Simulation summary

## orthorhombic Rh2SnTe(101) (Pmn21)
DFT-r2SCAN results
remark: on the Te side of (101), next to Rh
energy of H2's fragments side by side in r2SCAN: -0.38 eV

## TaMoO4 (Pbcn), (001) surface
DFT-r2SCAN results
remark: on (001), next to Mo and O
energy of H2's fragments side by side in r2SCAN: 0.09 eV

## tetragonal Rh4PdCu4Zn7Ge2(109) (P4/mmm)
DFT-r2SCAN results
remark: on (109), next to Rh and Zn
energy of H2's fragments side by side in r2SCAN: -0.66 eV

## Rh3SbTe2 (P63/mmc), (10-10) surface
DFT-r2SCAN results
remark: on (10−10), next to Rh
energy of H2's fragments side by side in r2SCAN: 0.05 eV
transition-state energy for splitting H2 in r2SCAN: 0.07 eV

## C49 ZrSi2(010)
DFT-r2SCAN results
remark: on (010), next to Si
energy of H2's fragments side by side in r2SCAN: -0.32 eV

## orthorhombic Ni2SnSb(011) (Pmma)
DFT-r2SCAN results
remark: on (011), next to Ni and Sn
energy of H2's fragments side by side in r2SCAN: -0.18 eV

## orthorhombic YNiSi3(010) (Cmmm)
DFT-r2SCAN results
remark: on (010), next to Si
energy of H2's fragments side by side in r2SCAN: -1.53 eV

## monoclinic Ni3CuGe4(011) (Pm)
DFT-r2SCAN results
remark: on the first side of (011), next to Ge and Ni
energy of H2's fragments side by side in r2SCAN: -0.15 eV

## orthorhombic RuP(011) (Pnma)
DFT-r2SCAN results
remark: on (011), next to Ru
energy of H2's fragments side by side in r2SCAN: 0.11 eV

## orthorhombic PbPdO2(100) (Imma)
DFT-r2SCAN results
remark: on (100), next to O and Pb
energy of H2's fragments side by side in r2SCAN: 0.14 eV

## orthorhombic Ba2MnO3(210) (Pnma)
DFT-r2SCAN results
remark: on (210), next to Ba and Mn
energy of H2's fragments side by side in r2SCAN: -0.11 eV

## cubic ordered Hg0.125Cd0.875Te(110) (F-43m)
DFT-r2SCAN results
remark: on the CdTe side of (110), next to Cd, Hg and Te
energy of H2's fragments side by side in r2SCAN: 1.08 eV

## orthorhombic ZrOs2Si2(010) (Pbca)
DFT-r2SCAN results
remark: on (010), next to Os and Zr
energy of H2's fragments side by side in r2SCAN: -0.91 eV

## La6SnTe7 (P-1), (-212) surface
DFT-r2SCAN results
remark: on (−212), next to La and Sn
energy of H2's fragments side by side in r2SCAN: 0.37 eV

## trigonal RhSiTe(0001) (P-3m1)
DFT-r2SCAN results
remark: on (0001), next to Te
energy of H2's fragments side by side in r2SCAN: 1.31 eV

## rhombohedral MnCo2Al4(0001) (R-3m)
DFT-r2SCAN results
remark: on (0001), next to Al and Co
energy of H2's fragments side by side in r2SCAN: -0.89 eV